First-principles data

| Crystal | Symmetry | Functional | Colour CIELAB (L*) | Colour CIELAB (a*) | Colour CIELAB (b*) | Colour CIELAB (C*) |
|---|---|---|---|---|---|---|
| BiTeS | C2/m | r2SCAN+rVV10 | 70 | 2 | -6 | 6 |
| Tb₂OsB₆ | Pbam | r2SCAN | 72 | -1 | 0.00 | 1 |
| In₇Ga₅ | Pmm2 | r2SCAN | 96 | 0.00 | 0.00 | 0.00 |
| ZrGa₂Al | P4/mmm | r2SCAN | 76 | 6 | -5 | 8 |
| Sc₃SeS₃ | I4₁32 | r2SCAN | 52 | 5 | -15 | 16 |
| Pd₅SnSe | P4/mmm | r2SCAN | 80 | 2 | 2 | 3 |
| NiPd5As4 | C2/m | r2SCAN | 81 | 1 | 6 | 7 |
| BaAgZnBi₂ | I4̄m2 | r2SCAN+rVV10 | 74 | -1 | -6 | 6 |
| CoNi₂Be₃ | Cmmm | r2SCAN | 80 | 0.00 | 1 | 1 |
| Cu₅Zn₃ | Cmmm | r2SCAN | 89 | 10 | 26 | 28 |
| antiperovskite Yb₃SnO | - | r2SCAN | 68 | 1 | -4 | 4 |
| Sc2Ni3Si5 | Ibam | r2SCAN | 76 | 1 | 0.00 | 2 |